DFT results

We ran LAK on r2SCAN geometries on InAlP2 (P-4m2) with Te on 6.25% of the P sites (1.4×10²¹ cm⁻³) (ordered alloy, periodic array of neutral dopants, at the undoped r2SCAN lattice, no spin-orbit coupling) (remark: not checked against measurements) and found that its valence-band shift ΔEv relative to the undoped crystal, aligned at the host cores is -0.063 eV, its fraction of spectral weight preserved at the valence band edge is 99 %, its Te character at the top of the valence band is 7.0 %, its energy shift of the bottom of the conduction band on doping, with the cores of the host atoms lined up is -0.127 eV, its fraction of spectral weight preserved at the conduction band edge is 89 % and its percentage contribution of tellurium to the conduction band minimum (CBM) is 2.7 %. When Tc on Zr's site in monoclinic ZrO2 (P21/c) (net spin 1 μB at charge -4 and 0 μB at charge -5) is calculated with HISS (remark: one charge is never the lowest (negative U); the host also self-traps holes; such values missed their lab check), the PL FWHM (0 K, hole capture, initial charge -5) is 0.52 eV. We ran r2SCAN on HSE06 geometries on Al on Si's site next to a vacancy of O in ZrSiO4 (I41/amd) (charge 0, spin 1/2, about Cs symmetry, nucleus: Zr with 7 O at 2.09 to 2.23 Å, 3.07 Å from the atom with the most spin) and found that its CQ(⁹¹Zr) is -37.5 MHz and its local spin population from Voronoi analysis is 0.110 electrons. When an O atom (bonded to 2 In and 1 Zn; 3.50 Å from the defect) at an O vacancy (charge +2; the missing O was bonded to 2 In, 1 Ga and 1 Zn; nearest metals Zn at 2.3 Å, In at 2.5 Å, In at 2.7 Å, Ga at 2.9 Å and In at 3.1 Å) in amorphous oxide with a metal composition of In:Ga:Zn = 3:1:1 is calculated with DFT (r2SCAN) (remark: not checked against measurements; a learned potential made the glass; without the cell's charged background, about 0.2 eV higher per unit of positive charge; with the core hole its sign may differ), the O 1s binding energy shift in the initial-state approximation, relative to the O mean in the pristine film is -0.43 eV and the change in the atom's initial-state O 1s binding energy on introducing the defect is 0.16 eV. We ran r2SCAN+rVV10 on the ligand transfer F* + HCl → Cl* + HF, which hands Cl to the added Hf atom (originally bonded to 6 F) on HfF4(100) with a single extra HfF4 formula unit (1.52 nm² cell) (remark: not checked against measurements) and found that its energy of the most stable bound state found, relative to the separated reactants is -0.75 eV and its energy change from the most tightly bound state found to the separated products is 1.01 eV. We ran RPBE on rescaled r2SCAN geometries on (100) cleavage through a layer of substitutional Ta on Ti sites in titanium nitride (Fm-3m) (2.79 Ta per nm² or 1 per 4 primitive cells of the plane, neutral cell, cut between atomic planes 2.12 Å apart, with Ti and N outermost on both sides) (remark: not checked against measurements) and found that its change in relaxed work of separation per Ta atom (bulk-to-surface segregation energy, negative if embrittling) is -0.21 eV, its relaxed (W_sep − W_sep,pure)/W_sep,pure is -4.6 % and its ideal work of separation to form two relaxed surfaces is 1.95 J/m². When a single Ni adatom on diamond(111), with one H on each top C atom is calculated with transition-state theory on rev-vdW-DF2 (remark: the same calculation in r2SCAN+rVV10 missed its lab check on barriers; it has partly or wholly broken a bond of the surface; the prefactor is assumed, and may be tenfold off), the surface-diffusion hop rate per path, lowest-barrier direction, 25 °C is 0.0016 s⁻¹, the surface-diffusion hop rate per path, lowest-barrier direction, 100 °C is 2.7 s⁻¹, the surface-diffusion hop rate per path, lowest-barrier direction, 250 °C is 14000 s⁻¹ and the surface-diffusion hop rate per path, lowest-barrier direction, 400 °C is 1.8e+06 s⁻¹. When the solute Ge on the (110) surface of Mo (Im-3m) (unreconstructed, with the step along [1-11], on the vicinal (5 4 -1) surface with terraces 11.5 Å wide, one Ge per 8.1 Å of step, with Ge attached to the step as an adatom) is calculated with DFT-PBEsol (remark: converged only to about 0.04 eV), the WF shift vs. the pristine surface is 0.09 eV. We ran HISS on V_Si near the SiO2/Si0.75Ge0.25(001) interface (Si0.75Ge0.25 pseudomorphic to Si) (3.5 Å into the Si0.75Ge0.25 from interface 1) (remark: one site in one model; one charge is only metastable; the defect moves or rebonds away from this site; a nearby site is lower; a lower state of another sort isn't counted; includes a wider rearrangement of the stack; the same calculation in HSE06 missed its lab check) and found that its Et − Ev (+2/0), Si0.75Ge0.25 is -0.07 eV. When an adsorbed rhenium cluster of 6 atoms on the clean W-terminated WC(0001) surface (unreacted with the surface) is calculated with r2SCAN+rVV10 (remark: this method missed its lab check), the E_upright/heaped − E_flat is 1.47 eV. We ran HSE06//r2SCAN+rVV10 on the reaction O(surface) + 2 HBr(g) → 2 Br(surface) + H2O(g) on tetragonal SrTiO3(001) (TiO2 termination), clean at the outset, after O→Br exchange of 0.8 O per nm² with 2 Br per O removed (1.21 nm² cell) (remark: not checked against measurements) and found that its mean energy change of the reaction on going from zero to this coverage is -2.02 eV. When a surface Co atom (bonded to 9 Co, and to 2 C of the adsorbate; 0.1 Å above the adsorbate-free surface's top heavy atom) beside intact adsorbed CoCp2 on uncovered (0001) face of cobalt (coverage 1.19 per nm²) is calculated with RPBE ΔSCF on r2SCAN+rVV10 geometries (remark: its lab check passed, but had no case like this; partly dissociated, with a bond stretched by over 18%; at best metastable, as a reacted form is lower; about the mean of a spin-split line), the Co 2p3/2 CLS relative to the substrate component is -0.20 eV. When the vapor-phase conversion of GeH2Cl2 and SiH4 into GeH3Cl and SiH3Cl by exchange of ligands is calculated with ωB97X-D3(BJ), the distance between the Ge and Cl atoms of the reacting bond in the first reactant is 2.14 angstrom, the MBO(Ge–Cl) for the reacting bond in the first reactant is 1.05, the net charge on the Ge atom in reactant 1 by Hirshfeld partitioning is 0.38 e, the bond distance d(Si–H) (reactant 2, reacting bond) is 1.48 angstrom, the MBO of the reacting Si–H bond in reactant 2 is 0.96 and the Hirshfeld partial charge on the Si atom of the second reactant is 0.29 e. When a Si atom (in C4H13N2Si; bonded to H and 2 N, and to Ge of the surface) of the adsorbed product of the step SiH(NMe2)3 → SiH(NMe2)2* + NMe2* on clean (100) surface of germanium with p(2×2) ordering of buckled dimers (coverage 0.78 per nm²) is calculated with r2SCAN ΔSCF on r2SCAN+rVV10 geometries (remark: its lab check passed, but had no case like this; the product may have lower forms), the EB(Si 2p3/2) (adsorbate-free surface E_vac = 0, calibrated to one experimental line) is 105.84 eV. We ran r2SCAN with HSE06 band edges on O-site Si (SiO) in tetragonal perovskite BTO (on the 1b site with 2 Ti neighbours at a mean 2.05 Å, in the growth that favours it most, with chemical potentials relative to the elements of -0.73 eV for Si and -5.08 eV for O) (remark: the perfect host is probably unstable at 0 K; a lower state may be missing; not checked against measurements) and found that its formation energy at the VBM for charge state +2 is -1.53 eV. We ran optB88-vdW//rev-vdW-DF2 on conversion of Al(CH3CH(CH2)CH3)2(CH2CHCH2)* to Al(CH3CH(CH2)CH3)2* + CH2CHCH2* on the Al-terminated (10-11) facet of Ni2Al3 (remark: the same calculation in rev-vdW-DF2 missed its lab check) and found that its activation energy (Ea) relative to the adsorbed reactant state is 0.03 eV and its apparent activation barrier, referenced to the gas-phase reactant is -2.50 eV. When the Ta–Zn complex (TaSn–ZnSn) in rutile tin dioxide (P42/mnm) (charge +1, spin 1, about C1 symmetry, nucleus: Ta with 6 O at 1.86 to 2.09 Å, part of the defect, 4.9 Å from the atom with the most spin) is calculated with DD-PBE0 on HSE06 geometries, the local spin population from Voronoi analysis is -0.002 electrons. We ran DFT (r2SCAN) on antipolar o-Hf0.5Zr0.5O2 (Pbca) with 12.5% Tb cation substitution compensated by 3.12% vacancies on the O sublattice (stress-free, one quasi-random Hf14Zr14Tb4O62 cell) (remark: not checked against measurements) and found that its energy relative to the polar o-phase (Pca2_1) is 0.0 meV per formula unit. When a Zn atom (bonded to 4 O; 2.90 Å from the defect) at interstitial H (charge -1; as a hydroxyl; nearest metals Zn at 2.4 Å, Zn at 2.9 Å, In at 2.9 Å, Zn at 2.9 Å and In at 3.0 Å) in amorphous In-Zn oxide (In:Zn = 1:3) is calculated with LAK on r2SCAN geometries (remark: such values missed their lab check; a learned potential made the glass; it may ionize in a larger cell; metals trap two of the electrons, and in HSE06 such forms are almost never as stable as charge +1; includes a lasting rearrangement of the glass), the ⁶⁷Zn quadrupolar coupling constant C_Q is 18.6 MHz. We ran r2SCAN+rVV10 on the reaction O-H* + O-W(NtBu)2(NMe2)* → (O)2W(NtBu)2* + HNMe2 (later ligand exchange; following O-H* + W(NtBu)2(NMe2)2 → O-W(NtBu)2(NMe2)* + HNMe2; the grafted W is bonded to one O and two OH of the surface) on hydroxylated α-phase Al2O3(0001) at 15.3 bridging OH per nm² (1.37 nm² cell) (remark: not checked against measurements; other bonds change too) and found that its energy of the separated products relative to the initial state is 1.69 eV and its desorption energy of the gas-phase product is 1.70 eV. We ran LAK on r2SCAN geometries on an H atom (neighbours Zn at 1.63 Å (which has 3 O), Zn at 1.72 Å (3 O); nearest O at 2.74 and 2.86 Å) at an O vacancy holding one H (charge +1; as H on metal; the missing O was bonded to 1 In and 3 Zn; nearest metals Zn at 1.9 Å, Zn at 1.9 Å, In at 2.4 Å, Zn at 2.8 Å and In at 3.0 Å) in a-InZnO (In:Zn = 1:2) (remark: such values missed their lab check, which had only other elements; a learned potential made the glass; includes a lasting rearrangement of the glass; the sign means little, as η is near 1) and found that its ²H NMR quadrupolar coupling parameter C_Q is -0.048 MHz and its EFG asymmetry parameter η is 0.92. We ran ωB97M-V/C-PCM//B3LYP-D4 on the acidic hydrolysis of Si(OH)3-OH at the Si-O bond by H3O⁺ in aqueous solution (6 further explicit waters, etchant at 1 mol/L, associative path) (remark: this method missed its lab check; the change with temperature is unreliable; probably too high, as the hydronium must stay beside the bond) and found that its log10 of the Eyring rate constant per bond (s⁻¹) at 80 °C and 1 M etchant is 1.9 and its log10 of the Eyring rate constant per bond (s⁻¹) at 160 °C and 1 M etchant is 2.0. We ran transition-state theory with Eckart tunneling on ωB97M-V//ωB97X-D3(BJ) on the gas-phase proton-transfer reaction SiH(CH3)2(NH2) + NH3 → SiH(CH3)(NH2)2 + CH4 (remark: this method missed its lab check on rates) and found that its log10(k∞/k_coll) at 100 °C is -30.1, its log10(k∞/k_coll) at 200 °C is -24.9, its log10(k∞/k_coll) at 300 °C is -21.4 and its log10(k∞/k_coll) at 400 °C is -18.9. When TiO2:Dy,H (rutile, 1 Dy_Ti + 1 H_i in 16 f.u.) (lowest arrangement found, stress-free, space group P1) is calculated with r2SCAN+rVV10 (remark: not checked against measurements; the rutile cell can't hold a distortion that may lower it; 4f levels left out), the O contribution to the valence band maximum is 0.97, the Ti contribution to the conduction band minimum is 0.95 and the O contribution to the conduction band minimum is 0.05. When orthorhombic antipolar ZrO2 (space group No. 61, Pbca) containing yttrium on 6.25% and tungsten on 3.12% of its cation sites (stress-free, one quasi-random Zr29Y2WO64 cell) is calculated with r2SCAN+rVV10, the Y effective coordination number is 6.9, the average length of bonds to Y is 2.269 angstrom, the Zr effective coordination number is 6.8, the average length of bonds to Zr is 2.149 angstrom, the W effective coordination number is 6.6 and the average length of bonds to W is 1.982 angstrom. When the W interstitial (W_{i}) in hexagonal germania is calculated with DFT (r2SCAN) (remark: the spin is unsure; a lower state may be missing), the unpaired electron number in the q = +5 state is 1, the unpaired electron number in the q = +4 state is 0.0 and the unpaired electron number in the q = +2 state is 0.0. We ran ωB97M-V/SMD//B3LYP-D4 on the aqueous cleavage of the Si-C bond of Si(OH)2-CH2 in the ring Si(OH)2CH2(SiH2CH2)2 (a cluster model of SiC or SiCO) by HF (3 further explicit waters, etchant at 1 mol/L, associative path) (remark: this method missed its lab check; a lower path may exist) and found that its ΔG‡ component at 25 °C from the electronic energy in vacuum is 116.3 kJ mol⁻¹, its solvation contribution to the Gibbs free energy of activation (implicit solvent, 25 °C) is -0.3 kJ mol⁻¹, its ZPE contribution to ΔG‡ at 25 °C is 3.2 kJ mol⁻¹, its thermal contribution to the activation enthalpy (excluding zero-point energy) at 25 °C is -0.4 kJ mol⁻¹ and its entropic barrier −TΔS‡ at 25 °C is 51.2 kJ mol⁻¹. When a C atom (in C5H7O2; bonded to H and 2 C) of reacted acetylacetone (enol) (split into C5H7O2 (on Hf) and H (on O)) on clean amorphous HfO2 surface (coverage 0.84 per nm²) is calculated with HSE06 ΔSCF on r2SCAN+rVV10 geometries (remark: not checked against measurements; one small patch, and a learned potential made the glass; other products may be lower), the C 1s binding energy shift relative to C bonded to H and 2 C in gas-phase acetylacetone is 0.20 eV. We ran DFT (r2SCAN) on Ge on La's site next to Si on La's site in hexagonal La2O3 (P-3m1) (charge 0, C1 but nearly Cs symmetry, local vibrational mode: the 2nd highest of 4 found about its light atoms) and found that its fraction of the mode's kinetic energy localized on the defect's Si atom is 0.46, its fractional contribution to the mode's kinetic energy from the larger contributor of 2 oxygen atoms 1.67 Å from the defect's silicon is 0.28, its fraction of the mode's kinetic energy on an O atom 1.67 Å from the defect's Si (smaller fraction of 2 such atoms) is 0.23 and its vibration angle of the defect's Si atom with respect to the c-axis is 89 degrees. When Pt migration along the hcp Ru (10-11)[1-210] symmetric tilt GB is calculated with RPBE (remark: the same calculation in r2SCAN missed its lab check), the migration energy of the substitutional platinum–ruthenium vacancy complex along [1-210] is 1.90 eV and the migration energy of the substitutional platinum–ruthenium vacancy complex along [10-1-2] is 2.46 eV. When the band of the Ge-H stretch of GeH bonded to three Si (one mode per cell) at the reacting site before the step Cl* + H* → HCl(g) (at two neighbouring top atoms (Ge-Cl and Ge-H)) on otherwise H-saturated Si(111) surface (1.2 nm² cell) is calculated with rev-vdW-DF2, the harm. freq. is 1989 cm⁻¹. We ran transition-state theory with Eckart tunneling on ωB97M-V//ωB97X-D3(BJ) on the gas-phase abstraction Al(CH3CH(CH3)O)(CH3)2 + O → Al(CH3CH(CH2)O)(CH3)2 + OH (remark: in ωB97M-V at 300 °C it's limited by collisions, so only an upper bound; overstated, as the saddle lies below the reactants; the pair may be trapped as a complex) and found that its log10(k∞/k_coll) at 100 °C is 0.0, its log10(k∞/k_coll) at 200 °C is 0.0, its log10(k∞/k_coll) at 300 °C is 0.0 and its log10(k∞/k_coll) at 400 °C is 0.0.